* CoPtZn2 (Fm-3m), Ga substituting for Zn, 1 in 16: r2SCAN (remark: doubtful) energy of substitution -0.59 eV
* monoclinic In$_6$P$_2$As$_3$Sb (C2), P-site Se (site 1 of 2), site fraction 1/6: PBEsol+D3(BJ) (remark: doubtful: it includes the strain energy of another functional's geometry) energy of substitution -0.21 eV
* CaPdPtGe2 (P4/nmm), (100) surface, 8.6 Å film: PBEsol DOS within ~0.2 eV of E$_F$ 0.592 states/eV per atom
* CaLa5Au6 (Immm), (001) surface, 15.7 Å film: MS1 vacuum work function 2.66 eV